Crystal  Symmetry  Method  Solar absorptance αs (flat surface) [%]  Plasmonic figure of merit −ε′/ε″ at 532 nm  532 nm reflectivity [%]  Visible light transmittance of a film 10 nm thick [%]  Reflectance difference between polarizations at 532 nm [points]
CaCd3  Pm-3m  r²SCAN  12  4.01  89  42  0